H segregant at the N-terminated Rh(111)/WC-type TaN(0001) coincidence interface, 1.00 nm² of interface per solute atom, surface cell ratio 16:13, relative rotation 13.9°, residual TaN strain 1.5% / 1.5% by r2SCAN (remark: this method missed its lab check; an idealized interface, with no sites tried inside the TaN; the host has moments that may be an artifact; the fracture surfaces are metastable) => Rice-Wang change in work of separation per solute atom, solute on the Rh fracture surface (negative if embrittling) -0.68 eV, ΔW_sep per unit area, solute staying with the Rh slab on separation -0.11 J m⁻²